Computed values

Task: estimate the ωB97M-V//ωB97X-D3(BJ) result for the gas-phase dissociation Hf(SH)⁻ (rearranged) → Hf + SH⁻ (remark: not checked against measurements; an atom's spin-orbit lowering may be too small).
Answer: dissociation energy at 0 K 4.16 eV

Task: estimate the ωB97M-V//ωB97X-D3(BJ) result for the dissociation of gas-phase NbFCl2⁺ into NbCl2⁺ and F (remark: not checked against measurements).
Answer: dissociation energy at 0 K 5.62 eV